With r2SCAN, we obtain for Mg4SSe3 (Amm2) a mean electron mass of 0.24 m_e.